* tetragonal In1 Y2 Zn1 in P4/mmm, tetragonal, uniaxial strain ∥ [001]: -2.4%: MS0 volume per atom 24.3 Å³ per atom
* AlB5N6 in P3m1: r²SCAN a 2.645 Å, c-axis lattice parameter 13.14 Å, density 3.442 g/cc, nearest-neighbor distance averaged over all atoms 1.576 Å, min. N–1NN distance 1.529 Å, longest center-to-vertex distance in the N coordination polyhedron 1.618 Å